First-principles data

NiO(100) at zero adsorbate coverage, top Ni atom (originally bonded to 5 O) carrying 2 Cl and 1 NMe3 (the surface has 2 H on its O atoms), 1.38 nm² supercell; r2SCAN+rVV10; Bader charge of the Ni atom 1.14 e; total Bader charge of the ligands -1.20 e; outward displacement of the Ni atom 1.42 Å; length of the Ni atom's shortest bond to the surface 2.05 Å; number of the Ni atom's remaining bonds to the surface 2
NiCl2(10-14) with one added NiCl2 unit, added Ni atom (originally bonded to 4 Cl) carrying 2 PMe3, 1.44 nm² supercell; r2SCAN+rVV10 (remark: another spin state is close in energy); Bader charge of the Ni atom 0.57 e; total Bader charge of the ligands 0.73 e; outward displacement of the Ni atom 1.13 Å; length of the Ni atom's shortest bond to the surface 2.14 Å; number of the Ni atom's remaining bonds to the surface 2
NiF2(110), top Ni atom (originally bonded to 5 F) carrying 2 Cl (the surface has 2 F fewer), 1.20 nm² cell; r2SCAN+rVV10 (remark: a state may be metastable); Bader charge of the Ni atom 1.34 e; total Bader charge of the ligands -1.08 e; outward displacement of the Ni atom 0.06 Å; length of the Ni atom's shortest bond to the surface 1.98 Å; number of the Ni atom's remaining bonds to the surface 3
Ni(111) slab with an adatom, added Ni atom (originally bonded to 3 Ni) carrying 2 hfac, 1.30 nm² supercell; r2SCAN+rVV10 (remark: crowded by its periodic images); Bader charge of the Ni atom 1.01 e; total Bader charge of the ligands -3.09 e; outward displacement of the Ni atom 0.25 Å; length of the Ni atom's shortest bond to the surface 2.45 Å; number of the Ni atom's remaining bonds to the surface 2